Simulation summary

Rh in an interstitial position in β-silicon nitride (q = +2, S = 1/2, approximately Ci symmetry) was studied in r²SCAN on HSE06 geometries, where its total net spin on nitrogen atoms equals 0.22 electrons, its total net spin on rhodium atoms equals 0.78 electrons and its total net spin on silicon atoms equals 0.00 electrons.